Calculated properties

At the PBEsol level, monoclinic AgCuPd4 (space group C2/m, monoclinic) shows an atomic volume of 14.5 Å3/atom.
According to DD-r2SCANH, C3H6Se (space group P21/c) has a calculated energy gap of 5.78 eV.
At the r2SCAN0 level, MgGa2SnO6 (space group R3) shows a strong-absorption edge at α = 10 × 10⁴ cm⁻¹ of 6.223 eV, a R(589 nm) of 8.296 %, a n(589 nm) of 1.809, a k at 589 nm of 0.000, a n(193 nm) of 2.113 and a k at 193 nm of 0.193.
According to PBEsol, monoclinic Ni2PtCuCo2Si6 (space group Pm, monoclinic) has an atomic volume of 13.1 Å3/atom.